| Compound | Case | Method | Remark | Result |
|---|---|---|---|---|
| a bilayer of H-WSeTe (Se-W-Te from the bottom) midway between AbA BcB and AbA CaC stacking | sites lettered from the bottom, anions in capitals | optB86b-vdW | not checked against measurements; sensitive to the choice of valence shells | relative stacking energy (AbA BcB set to zero) 22.03 meV per unit cell; interlayer distance between facing atomic planes 3.449 Å |
| bilayer of WSSe (S-W-Se from the bottom) on WSSe (Se-W-S from the bottom) midway between AbA BcB and AbA CaC stacking | ε_biaxial = -2%, registry given bottom first, anions in caps | rev-vdW-DF2 | not checked against measurements; sensitive to the choice of valence shells | relative stacking energy (AbA BcB set to zero) 15.60 meV per unit cell; interlayer distance between facing atomic planes 3.148 Å |
| bilayer of H-MoSTe (Te-Mo-S from the bottom) on MoSe2 midway between AbA BcB and AbA CaC stacking | bottom-up stacking notation, uppercase anions, strained into a commensurate 1×1 cell | HSE06-D3(BJ) on r2SCAN+rVV10 geometries | not checked against measurements; sensitive to the layer spacing, which this method didn't relax | relative stacking energy (AbA BcB set to zero) 21.63 meV per unit cell |